## Rb2I2BrCl (Cm, monoclinic), +3.38% shear deformation between [001] and [010]
r2SCAN meta-GGA results
mean distance to the nearest neighbour: 3.073 Å
shortest distance from Rb to its first shell of neighbours: 3.307 Å
longest distance from Rb to its first shell of neighbours: 3.895 Å